bare W(110), trichloro(cyclopentadienyl)hafnium adsorbed on a full inhibitor layer of aniline (bound by aniline → C6H6N* + ½ H2; 2.7 per nm²), 1.48 nm² cell, gas at 10 Pa by transition-state theory on r2SCAN+rVV10 (remark: not checked against measurements; with estimated vibrations) => log10 of the fractional coverage of physisorbed or chemisorbed intact molecules in equilibrium with the gas at 250 °C, not counting reactions -7.3
bare TiN(100), H2O adsorbed on a full inhibitor layer of trimethoxy(propyl)silane (bound by Si(nPr)(OMe)3 → SiC5H13O2* + CH3O*; 1.7 per nm²), 1.78 nm² cell by r2SCAN+rVV10 (remark: this method missed its lab check on layers' densities and losses) => E$_{ads}$ of the molecule (negative = bound) -0.68 eV
bare Ru(0001) surface, bis(1-dimethylamino-2-propoxo)copper adsorbed, 1.57 nm² supercell by transition-state theory on optB88-vdW//r2SCAN+rVV10 (remark: not checked against measurements; the adsorbed molecule has a nearly broken bond) => Arrhenius desorption activation energy of the intact molecule at 250 °C 4.13 eV, log10[k$_{des}$,mol (s⁻¹)] at 150 °C -29.9, log10[k$_{des}$,mol (s⁻¹)] at 250 °C -20.5, log10[k$_{des}$,mol (s⁻¹)] at 350 °C -14.1, log10[k$_{des}$,mol (s⁻¹)] at 450 °C -9.6
bare Cu(111), H2O adsorbed on a full inhibitor layer of CF3COOH (bound by CF3COOH → C2O2F3* + ½ H2; 6.1 per nm²), 1.48 nm² cell by transition-state theory on rev-vdW-DF2//r2SCAN+rVV10 (remark: r2SCAN+rVV10 missed its lab check on layers' densities and losses; includes a rearrangement of the surface) => Arrhenius desorption activation energy of the intact molecule at 250 °C 0.61 eV, log10[k$_{des}$,mol (s⁻¹)] at 150 °C 9.5, log10[k$_{des}$,mol (s⁻¹)] at 250 °C 10.9, log10[k$_{des}$,mol (s⁻¹)] at 350 °C 11.9, log10[k$_{des}$,mol (s⁻¹)] at 450 °C 12.5